Calculated properties

- tetragonal InPO₄ (space group I4₁/amd), tin incorporated on the indium sublattice (Sn_In), 1 in 6: r²SCAN (remark: doubtful: the moment doesn't fit the electron count, so bands are partly filled on this k-mesh) net spin moment of the cell 0.778 μB, largest spin moment on one atom 0.273 μB
- (001)-oriented tetragonal La-Ni-In compound LaNi₄In₆ surface (space group I4̄2m), 4.7 Å film: HISS work function 4.13 eV
- cubic sodium calcium cobalt hydride NaCaCoH₆ (space group F4̄3m): SevenNet-0 (machine-learned potential) longitudinal speed of sound in a polycrystal 4.584 km/s, transverse speed of sound in a polycrystal 1.908 km/s, elastic Debye temperature 291.1 K
- Hf4CN3 (space group P4/mmm), (110) surface, 4.5 Å film: HSE12s (remark: doubtful: it includes the strain energy of another functional's geometry) surface energy 1.80 J/m²
- V10Mn (space group C2/m), (100) surface, 20.6 Å film: GGA-PBEsol surface energy 3.05 J/m²
- cubic magnesium silver phosphide MgAgP (space group F4̄3m), neutral phosphorus antisite on the magnesium site (P_Mg), 24-atom cell: r2SCAN0 (remark: doubtful) net spin moment of the cell 0.000 μB, largest spin moment on one atom 0.000 μB
- SiO2 (space group C2/m), C substituting for O (site 8 of 8), 1 in 24: HSE06 lattice constant a 10.28 Å, lattice constant b 15.35 Å, lattice constant c 8.948 Å, mean distance from the doped site to its 2 nearest neighbours 1.794 Å, change in volume per atom 0.659 %
- monoclinic KSnFI₂ (space group P2₁/m), two-dimensional structure, 1 layer: r2SCAN+rVV10 electron affinity 2.63 eV
- V4InGaC2 (space group P-6m2): PET-OMat-S (machine-learned potential) (remark: without LO-TO splitting) highest zone-center phonon 679 cm⁻¹
- Zr2Pt3Se10 (space group C2/m), sheet, 2 layers: HSEsol+SOC calculated smallest direct gap 1.094 eV
- SrIn2I4 (space group C2/m), (110) surface, 13.3 Å film: r2SCAN+D4 electron affinity 2.52 eV
- Zn2CdTe3 (space group Cmc21), (100) surface, 19.7 Å film: CHGNet 0.3.0 (machine-learned potential) surface energy 0.05 J/m²
- y-Y₂Si₂O₇, cadmium incorporated on the yttrium sublattice (Cd_Y), 1 in 8: GGA-PBEsol substitution energy 8.92 eV
- InAl2Ga3Te3Se3 (space group Cm): optB88-vdW (remark: doubtful: it includes the strain energy of another functional's geometry) formation energy -0.53 eV per atom
- orthorhombic Bi₂SSe₂ (space group Pnma): HSE06 volume 28.1 Å³ per atom
- (112̄0)-oriented trigonal LaMnSbO₆ surface (space group P312), 10.2 Å film: TASK electron affinity 4.89 eV